DFT results

| Compound | Symmetry | Case | Functional | Remark | Result |
|---|---|---|---|---|---|
| (10-10) Rh2RuZr3 surface | P-3m1 | 15.9 Å film | r2SCAN meta-GGA | - | mean distance to the nearest neighbour 2.724 Å; distance between the film's outermost nuclei 14.56 Å; shortest distance between two atoms 2.570 Å |
| MgLaNi2Si2 | P-3m1 | neutral La vacancy, 24-atom cell, from the pure elements | r2SCAN meta-GGA | - | formation energy 4.40 eV |
| YScCu2O4 | P-3m1 | (11-20) surface, 8.4 Å film | DFT (PBEsol) | - | electron affinity 1.86 eV |
| tavorite-type HFeSO5 | - | neutral vacancy on the O sublattice (site 2 of 3), 32-atom cell | r2SCAN meta-GGA | not the ground state | mean outward shift of the defect site's first shell of neighbours -0.188 Å; largest shift of a host atom 0.568 Å |
| (100) AlInBaTe4 surface | P4/nbm | 12.8 Å film | HSE06 hybrid DFT | - | theoretical smallest direct gap 2.127 eV |
| (11-20) AcCsS2 surface | R-3m | 8.9 Å film | r2SCAN meta-GGA | - | surface energy 0.60 J/m² |
| Pt3S2Te2Se2 | - | 2D sheet | HSE06 hybrid DFT | - | theoretical band gap 1.29 eV |
| Ni4CaSi6 | I-42m | - | r2SCAN meta-GGA | - | lattice constant a 6.056 Å; lattice constant c 8.415 Å; density 4.771 g/cm³; mean distance to the nearest neighbour 2.307 Å; shortest distance between two atoms 2.193 Å |
| Sr2GeO4 (strontium orthogermanate) | P2_1/c | Sn at the Ge position, 1 in 4 | HSE06 hybrid DFT | - | theoretical widest gap near the Fermi level 4.876 eV; theoretical gap between filled and empty levels 4.876 eV |
| ordered TiMoS2.5Se1.5 | P3m1 | neutral vacancy on the S sublattice (site 4 of 5), 36-atom cell | HSE06+D3(BJ) | - | density of states within about 0.4 eV of the Fermi level 0.154 states/eV per atom |
| Au5Pt5Ba2 | Pmmm | Ag at the Au position (6-fold site), 1 in 10 | HSE06 hybrid DFT | - | density of states within about 0.4 eV of the Fermi level 0.299 states/eV per atom |
| WPd2 | Immm | (100) surface, 6.9 Å film | r2SCAN+SOC | - | work function 4.68 eV |